| formula | symmetry | case | method | remark | result |
|---|---|---|---|---|---|
| polar orthorhombic (Pca21) HfO2 with La on 6.25% of the cation sites and Mo on 3.12% of the cation sites | - | stress-free, one quasi-random Hf29La2MoO64 cell, single domain, axis 1 the long one and 3 along the polarization as counted from fluorite | r2SCAN+rVV10 | not checked against measurements | piezoelectric tensor component e33 -1.68 C/m²; piezoelectric tensor component e31 -2.22 C/m²; piezoelectric tensor component e32 -1.65 C/m²; piezoelectric tensor component e15 -0.29 C/m²; piezoelectric tensor component e24 0.66 C/m² |
| amorphous Al2O3 surface with an OH density of 7.2 nm⁻² | - | reaction Hf(MeCp)2Me2 → Hf(MeCp)2Me* + Me* (Hf(MeCp)2Me2 = dimethylbis(methylcyclopentadienyl)hafnium), in-plane cell area 2.22 nm², pressure of the gas 10 Pa | transition-state theory on HSE06-D3(BJ)//r2SCAN+rVV10 | r2SCAN+rVV10 missed its lab check on sticking probabilities; a lower path may exist; includes a surface proton's move; one patch of a glass that a learned potential made; the slab has a lower form; with estimated vibrations | log10 of the first-order rate constant for reaction of the adsorbed species, in s⁻¹, at 250 °C 0.6 |
| alpha-quartz SiO2 | - | C_Si center, charge +1, spin 1/2, about C1 symmetry, nucleus: O with 2 Si at 1.60 to 1.62 Å, 2.58 Å from the atom with the most spin | HSE | - | ¹⁷O principal hyperfine coupling constant (smallest in magnitude) 6.94 MHz; ¹⁷O principal hyperfine coupling constant (middle by magnitude) 6.97 MHz; ¹⁷O HFC principal value A_ii (greatest in magnitude) -21.0 MHz; A_iso^core(¹⁷O) 7.51 MHz |
| bare (111) face of CoSi2 whose outermost trilayer is Si–Co–Si | - | etch step SF6(g) → 3 F (each on 1 Si) + SF3 (near the surface, with no covalent bond to it), where the SF3 is held as a cation (SF6 breaking its S-F bond), 1.10 nm² surface cell | r2SCAN+rVV10 | - | ZPE(TS) − ZPE(adsorbed state) -0.09 eV; difference in zero-point vibrational energy between the transition state and the separated reactants -0.08 eV; change in zero-point energy on adsorption, before reaction 0 eV; difference in zero-point vibrational energy between the product and the separated reactants -0.09 eV |
| reaction Cu(dmap)2* → Cu(dmap)* + dmap* on Al-terminated θ-CuAl2(001) precovered with 5.5 CH3 per nm² | - | 1.83 nm² cell, dmap: 1-dimethylamino-2-propoxide | harmonic transition-state theory on optB88-vdW//rev-vdW-DF2 | the same calculation in rev-vdW-DF2 missed its lab check on clean surfaces' barriers; the surface itself rearranges; the layer rearranges into a higher form than its reference, and a lower one may exist; may be too fast, as any rise to the separated fragments isn't counted | log10 of the forward rate constant in s⁻¹ at 200 °C 10.7; log10 of the forward rate constant in s⁻¹ at 300 °C 11.0; log10 of the forward rate constant in s⁻¹ at 400 °C 11.2; decadic logarithm of the reactive sticking coefficient at 300 °C in the absence of blocking by the layer 0.0 |
| clean TiN(100) | - | reaction [C2H3O2]* + MoOCl4 → Cl* + [C2H3O2]MoOCl3* at a full inhibitor layer of acetic acid (bound by AcOH → C2H3O2* + ½ H2; 5.6 per nm²), 1.78 nm² supercell | rev-vdW-DF2//r2SCAN+rVV10 | not checked against measurements; an unconfirmed saddle; the adsorbed precursor is ionized, so this holds only at about one per cell | reaction barrier from the adsorbed state 2.32 eV |
| reaction Ni(tmeda)(C2H5)Cl* → Ni(tmeda)(C2H4)Cl* + H* on Al/Ni-terminated NiAl(110) | - | tmeda: tetramethylethylenediamine | RPBE//rev-vdW-DF2 | - | barrier height from the adsorbed reactant to the transition state 1.73 eV |
| Pca2_1 Hf0.5Zr0.5O2 (001) slab in vacuum (12 cation layers) | - | polar axis along c, alternating Hf and Zr planes, 1 OH⁻ adsorbed on the positive surface and 1 H⁺ on the negative surface per 26 Å² cell | PBEsol on r2SCAN+rVV10 geometries | not checked against measurements; rough, as the bare film leaves this phase | total-energy change per pair of compensating surface charges, relative to the bare film, with H2O consumed (negative if favored) -1.520 eV |
| an adlayer of acac on Rh(211) | - | 1.07 nm² cell, acac: acetylacetonate | rev-vdW-DF2 | - | work function of the adsorbate-covered surface at 0.9 per nm² 4.74 eV; mean Bader charge per adsorbate at 0.9 per nm² -0.56 e; work function of the adsorbate-covered surface at 1.9 per nm² 4.68 eV; mean Bader charge per adsorbate at 1.9 per nm² -0.56 e; work function of the adsorbate-covered surface at 2.8 per nm² 3.62 eV; mean Bader charge per adsorbate at 2.8 per nm² -0.57 e |
| amorphous InGaZnO4 of low density (5.53 g/cm³) | - | O atom (bonded to 4 In; 3.79 Å from the defect) at interstitial H (charge +1; as a hydroxyl; nearest metals In at 2.6 Å, Zn at 2.7 Å, In at 2.8 Å, Ga at 3.0 Å and In at 3.1 Å) | r²SCAN | not checked against measurements; a learned potential made the glass; without the cell's charged background, about 0.2 eV higher per unit of positive charge; with the core hole its sign may differ | O 1s binding energy shift without final-state effects, relative to the O average in the defect-free film -0.20 eV; defect-induced initial-state shift in the O 1s binding energy of the same atom 0.26 eV |
| PtSi | Pnma | unsupported nanowire of diameter 0.45 nm with its axis along [100], made, 6 atoms/cell, cell formula Pt3Si3, 300 K, I ∥ wire axis | PBEsol on rescaled r2SCAN geometries | not checked against measurements; partly reconstructed from the ideal cut | ballistic conductance for a Fermi level shift of -0.2 eV 0.545 G₀; ballistic conductance for a Fermi level shift of -0.1 eV 0.0244 G₀; ballistic conductance for a Fermi level shift of +0.1 eV 0.0225 G₀; ballistic conductance for a Fermi level shift of +0.2 eV 0.526 G₀ |
| single gas-phase pair of neutral Kr and Bi atoms | - | state: lowest found, ratio: interaction energy / unscreened nuclear repulsion energy | scalar-relativistic r2SCAN | not checked against measurements; lacks spin-orbit coupling, which matters here | Coulomb screening factor for atoms 1.1 Å apart 0.00475; Coulomb screening factor for atoms 1.2 Å apart 0.00351; Coulomb screening factor for atoms 1.3 Å apart 0.00263; Coulomb screening factor for atoms 1.4 Å apart 0.00197; Coulomb screening factor for atoms 1.5 Å apart 0.00148; Coulomb screening factor for atoms 1.6 Å apart 0.00112 |
| the gas-phase dissociative electron attachment e⁻ + NbF3 → NbF2 + F⁻ | - | - | CCSD(T)//ωB97X-D3(BJ) | not checked against measurements; a ground state's spin is unsure | 0 K thermochemical threshold energy 2.32 eV |
| zinc-blende Si0.5Ge0.5 | F-43m | (V_Ge–V_Si) defect complex, an ordered alloy, charge -1, spin 1/2, about C1 symmetry, nucleus: Si with 3 Ge at 2.41 to 2.50 Å, 4.42 Å from the atom with the most spin | r2SCAN on HSE06 geometries | the ground state is unsure; sensitive to the k-mesh; rough, as it's sensitive to the k-mesh; the isotropic part lacks core polarization | A_iso(²⁹Si) -93.9 MHz; b(²⁹Si) (A∥ = a + 2b) -4.41 MHz |
| Si(100)-(2×1):Cl with one Cl on each dimer atom | - | etch step (*Ge)2SiCl2 + Cl(g) → (*Ge)SiCl3 + *Ge• (Cl• breaking the Si-Ge back bond, from the Si side; once the site has reacted with 1 Cl2; Ge in place of two of the site's Si neighbours), 1.18 nm² surface cell | transition-state theory on r2SCAN+rVV10 | this method missed its lab check on barriers; includes the strain of a crowded layer; semilocal DFT tends to lower or remove radicals' barriers; the path was followed in a higher electronic state; the saddle may be that of another motion | log10 k_ads→TS (s⁻¹) at 25 °C, adsorbed state as reactant 11.2; log10 k_ads→TS (s⁻¹) at 250 °C, adsorbed state as reactant 11.6; log10 k_ads→TS (s⁻¹) at 600 °C, adsorbed state as reactant 11.8 |
| reaction of [Ru(H2O)6]²⁺ with C3H4N2 in water to give [Ru(C3H4N2)(H2O)5]²⁺ and H2O | - | ligand, in any protonation state: pyrazole | r2SCAN-D4/SMD//B3LYP-D4 with no outer waters | the same calculation in ωB97M-V/SMD missed its lab check; the method's mean absolute error on like measurements is 8.8 log units | log10 of the complex formation constant at 25 °C 11.0 |